{"formula": "SiGeC2", "sg": "P-6m2", "case": "-0.75% biaxial strain in the (10-10) plane", "xc": "rev-vdW-DF2", "mean atomic volume [A^3/atom]": 14.9}
{"formula": "Ca₂TeSe", "sg": "P4mm, tetragonal", "case": "P4mm order with 33% unlike pairs", "xc": "GGA-PBEsol", "crystallographic density D_x [g/cm³]": 4.192, "average nearest-neighbor distance ⟨d_NN⟩ [angstrom]": 2.979, "lattice parameter a [angstrom]": 4.320, "c lattice constant [angstrom]": 24.34}
{"formula": "barium titanium tin oxide (Ba₂TiSnO₆)", "sg": "P4/mmm, tetragonal", "xc": "GGA-PBEsol", "formation enthalpy [eV/atom]": -2.76}
{"formula": "SrAuSi3", "sg": "I4mm", "case": "+0.75% biaxial strain in the (001) plane", "xc": "PET-OMAD-S (machine-learned potential)", "mean atomic volume [A^3/atom]": 19.1}